Calculated properties

Crystal  Case  Theory  Effective coordination number of Y  Mean bond length of Y [Å]  Effective coordination number of Hf  Mean bond length of Hf [Å]  Effective coordination number of Ta  Mean bond length of Ta [Å]
centrosymmetric orthorhombic (Pbcn) HfO₂ with Y dopants on 6.25% and Ta dopants on 6.25% of the metal sites  clamped to the polar phase's (001) plane at -2% biaxial strain, in its own lowest orientation, one quasi-random Hf28Y2Ta2O64 cell  r²SCAN+rVV10  5.8  2.216  5.8  2.074  5.6  1.982